Calculations on Li migration by the interstitial mechanism in diamond cubic Si [Fd-3m] (path: the lowest for long-range travel, charge +1) with DFT-r2SCAN (remark: this method missed its lab check) yield a migration volume (positive if pressure raises the barrier) of 2.7 Å^3, a ∂Em/∂ε_biax in the (001) plane, tensile strain positive of -21 meV/%, a min. dE_m/dε over orientations (uniaxial stress ∥ [110], tensile ε > 0) of -22 meV/% and a max. dE_m/dε over orientations (uniaxial stress ∥ [110], tensile ε > 0) of 3 meV/%.
With DFT-HSE06, we obtain for Ni_i migration in monoclinic Ga2O3 (path: the lowest for long-range travel along one line, charge +2) (remark: a rival form or path lies close; not checked against measurements) a migration volume (positive if pressure raises the barrier) of -4.2 Å^3.